Calculated properties

| Formula | Symmetry | Method | Maximum local spin moment [μ_B] | Maximum on-site orbital magnetic moment (absolute value) [μ_B] | ΔH_mix relative to Na4NpO5 (I4/m) and Li4NpO5 (I4/m) [meV per atom] |
|---|---|---|---|---|---|
| sodium lithium neptunium oxide (NaLi3NpO5) | Cm, no. 8 | PBEsol+SOC | 0.957 | 0.623 | 28.46 |